DFT results

* unmodified cobalt (0001), ordered monolayer of the carboxylic acid C13H26O2 (R-COOH → RCOO* + ½ H2, R = dodecyl), 5.44 molecules per square nanometre, with 2 in the computational cell: BEEF-vdW on rev-vdW-DF2 geometries (remark: this kind of calculation missed its lab check; such changes were mostly too negative) coating-induced work function change -1.40 eV